First-principles data

At the LDA level, SnNaF₂Br (P2₁/m, No. 11) shows a hole mass (harmonic mean over directions) of 1.097 m_e.
At the rev-vdW-DF2 level, PdCa₂H₄ (I4/mmm, No. 139) shows a hole mass (harmonic mean over directions) of 0.870 m_e.
According to PBEsol, Mg₂SbAsTe₄Br₂ (Cm, No. 8) has a hole mass (harmonic mean over directions) of 0.475 m_e and an energy of mixing from MgSbTe2Br and MgAsTe2Br in the C2/m structure of 2.243 meV/atom.
At the mTASK level, Al₂Te₅ (I4/m, No. 87) shows a hole mass (harmonic mean over directions) of 0.534 m_e.
At the r2SCAN+D3(BJ) level, Sb2OSSe (C2/m) shows a hole mass (harmonic mean over directions) of 0.871 m_e, a shear modulus (Hill average) of 20.67 GPa, a Young's modulus (Hill average) of 50.31 GPa and a Poisson's ratio (Hill average) of 0.217.
At the HISS level, GaAl₃AsP₂Bi (Cm, No. 8) shows a hole mass (harmonic mean over directions) of 0.228 m_e, a shear modulus (Hill average) of 46.04 GPa, a Young's modulus (Hill average) of 115.2 GPa, a highest zone-centre vibration of the computed cell of 412.0 cm⁻¹, a Poisson's ratio (Hill average) of 0.251 and a longitudinal speed of sound in a polycrystal of 5.591 km/s.
At the OFR2 level, CrFrSe₂ (R3̄m, No. 166) shows a hole mass (harmonic mean over directions) of 1.181 m_e and a largest spin moment on one atom of 3.125 μB.
At the r²SCAN level, CdLiPSe₄ (I4̄, No. 82) shows a hole mass (harmonic mean over directions) of 0.824 m_e.